Calculated properties

With r²SCAN with spin–orbit coupling, we obtain for O6Rb2Sr2U in C2/m, No. 12 a VB spin splitting of 0.00 meV, a linear-in-k valence-band spin-splitting parameter of 0.00 eV Å, a conduction band spin-splitting energy of 0.00 meV and a k-linear conduction-band spin-splitting coefficient of 0.00 eV Å.
With r²SCAN with spin–orbit coupling, we obtain for CaPb3Br8 in R-3m a VB spin splitting of 0.00 meV, a linear-in-k valence-band spin-splitting parameter of 0.00 eV Å, a conduction band spin-splitting energy of 0.00 meV and a k-linear conduction-band spin-splitting coefficient of 0.00 eV Å.
Calculations on O6TiWZn in P-31c, No. 163 with r²SCAN with spin–orbit coupling yield a VB spin splitting of 0.00 meV, a linear-in-k valence-band spin-splitting parameter of 0.00 eV Å, a conduction band spin-splitting energy of 0.00 meV and a k-linear conduction-band spin-splitting coefficient of 0.00 eV Å.
Calculations on C24H14N2 in P21, No. 4 with r²SCAN with spin–orbit coupling yield a VB spin splitting of 0.00 meV and a conduction band spin-splitting energy of 0.00 meV.